α-cristobalite SiO$_{2}$(101) with 4.9 Q3 silanols (single Si-OH) per nm², reaction O-H* + SiMe3(NMe2) → O-SiMe3* + HNMe2 (first ligand exchange), 1.63 nm² cell by ωB97M-V//r2SCAN+rVV10 (remark: r2SCAN+rVV10 missed its lab check on barriers) -> forward reaction barrier from the adsorbed state 0.56 eV, TS energy vs. separated reactants -0.41 eV, reverse activation energy from the adsorbed products 1.34 eV, energetic span of the reaction path, desorption included (largest rise from any state to a later one) 0.76 eV